First-principles data

We ran PET-OMat-S (machine-learned potential) on hexagonal Zr-Mn-Sn compound Zr6MnSn2 (space group P-62m) and found that its VRH shear modulus G is 49.65 GPa, its VRH Young's modulus is 128.3 GPa, its C11 is 170.0 GPa, its C12 is 71.49 GPa, its C13 is 79.53 GPa and its C33 is 129.5 GPa.

When trigonal B3Sb2As (space group P3m1) is calculated with PBEsol, the orientationally averaged effective hole mass (harmonic average) is 0.217 m_e.

We ran N12-SX on tetragonal Cs3Ag2I (cesium silver iodide) (space group P4/mmm) and found that its calculated E_gap is 0.43 eV.

When Zr3Ti3Sn2 (space group P-6m2) is calculated with r2SCAN, the lattice parameter a is 6.131 angstrom, the c-axis lattice parameter is 4.970 angstrom, the mass density is 6.720 g/cm^3 and the mean distance to the closest neighbouring atom is 3.040 angstrom.

When tetragonal LaRuMnSi2 (lanthanum ruthenium manganese silicide) (space group I-4m2) is calculated with LDA (remark: doubtful), the wavenumber of the lowest-lying optical phonon at the Brillouin zone centre (negative if imaginary) is 140.5 1/cm.

When orthorhombic Hf-Fe compound Hf3Fe (space group Cmcm) (ε_biax = +3% in the (001) plane) is calculated with r2SCAN, the calculated E_gap is 0.00 eV.

We ran r2SCAN on monoclinic La4Y2Ge3Se3 (space group Cm) and found that its mean atomic volume is 28.5 A^3/atom.

We ran r2SCAN on orthorhombic W-Ru-Co-Al compound WRuCoAl (space group Pmmm) and found that its bulk modulus B0 is 245 GPa.

When trigonal PbHgZn2Te4 (lead mercury zinc telluride) (space group P3m1) is calculated with PBEsol, the orientationally averaged effective hole mass (harmonic average) is 0.484 m_e and the median optical excitation energy is 3.329 eV.

We ran PBEsol on hexagonal ZrPdGe (zirconium palladium germanide) (space group P63mc) and found that its calculated E_gap is 0.00 eV.

When Sr6AlGaO2 (space group P4/mmm) (P4/mmm order with 67% unlike pairs) is calculated with HISS, the calculated E_gap is 0.00 eV.

When tetragonal Sr2CoAsO6 (space group I4/m) is calculated with PBEsol (remark: not the ground state), the density of electronic states g(E) within roughly 0.2 eV on either side of the Fermi level is 0.512 states/eV per atom, the spin polarisation near the Fermi level is -83.14 % and the largest on-site spin moment is 2.813 μ_B.

We ran r2SCAN on triclinic Li2HPS4 (space group P1) and found that its mean atomic volume is 18.8 A^3/atom.

When Mg7S5Se2 (space group R-3m) is calculated with PBEsol, the E_f is -1.42 eV per atom.

We ran PBEsol on In3Al3As4Bi2 (space group Cm) and found that its mean atomic volume is 28.2 A^3/atom.

We ran OFR2 on orthorhombic Ta-Nb-Ir-Ga compound Ta2NbIr3Ga3 (space group Amm2) (Amm2 configuration, 67% heteroatomic pairs) and found that its calculated E_gap is 0.00 eV.